Calculated properties

Crystal; Symmetry; Theory; Remark; Theoretical band gap [eV]
Ba4Au3S; Pm; r²SCAN; -; 0.00
Ca₄PdN₂; #63; r²SCAN; -; 0.73
Pb₃(B₃O₇)(NO₃); #62; HSE; -; 4.50
InZrF5; C2/c; HSE; -; 4.31
argyrodite Li₆O(PO₄)Cl; -; GW (G0W0@r²SCAN); -; 9.01
HoPtF₇; #14; HSE; 4f levels left out; 4.62
Ca₂CeHfN₄; #10; HSE; -; 1.77
Ti2Ru3Ge; Cmmm; r²SCAN; -; 0.00
Sr₂(CN₂)BrCl; #8; HSE; -; 5.35
Cs3BeCl5; I4/mcm; HSE; -; 6.70
RbTl2Ni2F7; I4/mmm; HSE; -; 4.95
Fr₃Sb₂Cl₉; #164; HSE; -; 2.95
Cu₈SnS₈; #115; HSE; -; 0.00
Sr₂AgPtO₆; #14; HSE; -; 0.16
TlAgZrSeS₂; #11; HSE; -; 1.29
C₁₀H₈HgI₂N₂S₂; #15; HSE; -; 3.97